DFT results

| Compound | System | Method | Remark | E_b (positive if bound) vs. interstitial H 6.9 Å into amorphous InGaZn4O7, E_F at the valence band maximum of amorphous InGaZn4O7 [eV] | Binding energy (positive if bound) relative to interstitial H 6.9 Å into the amorphous InGaZn4O7, Fermi level at mid-gap of amorphous InGaZn4O7 [eV] | E_bind (> 0 if bound) relative to interstitial H 6.9 Å into amorphous InGaZn4O7, E_F at CBM (a-InGaZn4O7) [eV] |
|---|---|---|---|---|---|---|
| Sn on Zn's site with added H near the interface of amorphous Al2O3 on amorphous InGaZn4O7 | 2.3 Å into the amorphous InGaZn4O7 from interface 1 | HSE06 | one site in one model; not checked against measurements | -0.70 | -0.70 | -0.70 |